Calculated properties

According to r2SCAN, MoSi2C3 (space group I-4m2) has a (ρλ)_c of 29.43 10⁻¹⁶ Ω m².